{"compound": "monoclinic Li4CrO5", "space_group": "C2/c, No. 15", "method": "r2SCAN+rVV10", "bulk modulus B [GPa]": 84}
{"compound": "monoclinic NiFeV4O12", "space_group": "C2, No. 5", "method": "r2SCAN meta-GGA", "bulk modulus B [GPa]": 72}